{"compound": "gaseous PdF(acac)", "system": "name: (acetylacetonato)fluoropalladium", "method": "binary-encounter-Bethe (BEB) theory on Hartree-Fock orbitals with an ωB97M-V threshold", "remark": "not checked against measurements", "70 eV total electron ionisation (EI) cross-section [Å²]": 18.0, "100 eV total electron ionisation (EI) cross-section [Å²]": 18.4, "200 eV total electron ionisation (EI) cross-section [Å²]": 15.7, "500 eV total electron ionisation (EI) cross-section [Å²]": 9.78, "1000 eV total electron ionisation (EI) cross-section [Å²]": 6.08}
{"compound": "decomposition of surface-bound CNH to surface-bound CN and H on Si-terminated IrSi(011) (b < a < c) bearing an Si precoverage of 15.3 per nm²", "system": "A = 1.57 nm²", "method": "optB88-vdW//rev-vdW-DF2", "remark": "the same calculation in rev-vdW-DF2 missed its lab check on clean surfaces' barriers; the barrier may be far too high, as the path may not begin at the reactant's lowest pose; the layer is metastable", "ΔΔE_TS (covered − clean, each vs. gas phase) [eV]": -0.23}
{"compound": "cubic Y2O3", "space_group": "Ia-3", "system": "Ge on Y's site, charge 0, spin 1/2, on the Y site with 6 O at a mean 2.28 Å, about C3 symmetry, nucleus: Y with 6 O at 2.26 to 2.31 Å, 5.17 Å from the atom with the most spin, mean of 3 alike", "method": "HSE06", "remark": "this charge is never the stable one; the isotropic part lacks core polarization", "A_iso(⁸⁹Y) [MHz]": -0.52, "anisotropic ⁸⁹Y hyperfine parameter b (A∥ = a + 2b) [MHz]": -0.03}
{"compound": "Al2O3 (amorphous) on In2O3(001) (bixbyite)", "system": "Al atom (bonded to 5 O at 1.74 to 2.03 Å; 3.8 Å from the defect's centre; 1.4 Å into the amorphous Al2O3 from the interface) at an O vacancy with 2 N in place of 2 O beside it (charge +4; 0.9 Å into the amorphous Al2O3 from the interface) in a stack", "method": "HSE06", "remark": "one small model of the interface; includes a wider rearrangement of the stack; atoms move off their sites", "ground-state Al partial charge from intrinsic atomic orbitals [e]": 1.31}
{"compound": "monoclinic HfO2", "space_group": "P21/c", "system": "Sc on Hf's site next to Ta on Hf's site, charge -1, spin 1/2, about C1 symmetry, nucleus: O with 1 Hf at 2.01 Å, 1 Ta at 2.02 Å and 1 Sc at 2.15 Å, 2.02 Å from the atom with the most spin", "method": "HSE06", "isotropic ¹⁷O HFCC [MHz]": 4.69, "axial component of the ¹⁷O hyperfine tensor, (A∥ − A_iso)/2 [MHz]": -3.80, "¹⁷O C_Q [MHz]": -1.64, "asymmetry of the EFG tensor": 0.76, "site spin magnetisation (Voronoi-cell integration) [electrons]": 0.039, "atomic s spin population ρ_s (PAW sphere) [electrons]": -0.001}
{"compound": "ordered AlSb0.75As0.25", "space_group": "P-43m", "system": "Zr substituting for Al (Zr_Al), alloy with an ordered atomic arrangement", "method": "r2SCAN+rVV10", "shortest Zr–As separation, defect charge +1 [Å]": 2.64, "off-center distance of the Zr dopant, charge state +1 [Å]": 0.13, "shortest Zr–As separation, defect charge 0 [Å]": 2.64, "off-center distance of the Zr dopant, charge state 0 [Å]": 0.19}
{"compound": "amorphous In-Zn-O with In:Zn = 2:1", "system": "O atom (bonded to 3 In and 1 Zn; 3.20 Å from the defect) at an O vacancy holding two H (charge 0; as two H on metals; the missing O was bonded to 4 In; nearest metals In at 1.7 Å, In at 2.4 Å, In at 2.4 Å, In at 2.8 Å and Zn at 3.7 Å)", "method": "HSE06 on r2SCAN geometries", "remark": "such values missed their lab check; a learned potential made the glass; includes a lasting rearrangement of the glass", "¹⁷O C_Q [MHz]": 1.71}
{"compound": "product complex of the gas-phase protolysis Ti(N(CH3)2)3Cp + HCOOH → Ti(N(CH3)2)2(HCOO)Cp + HN(CH3)2", "system": "in the singlet electronic state", "method": "r2SCAN-D4//ωB97X-D3(BJ)", "remark": "not checked against measurements", "ΔH_298 with respect to the isolated reactants [kJ/mol]": -103.4}